Within RPBE//rev-vdW-DF2, atomic Al adsorbed on Al/Ir-terminated IrAl(110) precovered with 3.9 Al per nm² (in-plane cell area 1.02 nm²) (remark: the same calculation in rev-vdW-DF2 missed its lab check on clean surfaces) is found to have a formation energy relative to Al(s) of -0.16 eV and a change in adsorption energy relative to the clean surface (positive = weaker binding) of 0.51 eV.
Within hybrid DFT (HSE06), interstitial chlorine in amorphous indium gallium zinc oxide (In:Ga:Zn = 2:2:1) (at a site where it rests at charge -1 as a chloride ion, with Cl bonded to In at 2.54 Å, Fermi level at the conduction band minimum, against ½Cl2) (remark: a learned potential made the glass; not checked against measurements; one site in one model; includes a lasting rearrangement of the glass) is found to have an E^f (q = -1) of -1.44 eV.
CHNH adsorbed on Al/Cu-terminated θ-CuAl2(101) was studied in optB88-vdW//rev-vdW-DF2 (remark: the same calculation in rev-vdW-DF2 missed its lab check), where its E_form (ref. CH4(g), NH3(g), H2(g)) equals 1.32 eV.
N_O in amorphous Ga-Zn oxide (Ga:Zn = 2:1) (mean across 4 sites, defect anion's nearest neighbours 2 Ga and 2 Zn, Fermi level at Ec, referred to ½N2 and ½O2) was studied in hybrid DFT (HSE06) (remark: a learned potential made the glass; not checked against measurements, and a related check on crystals missed), where its E^f (q = -1) equals 3.24 eV.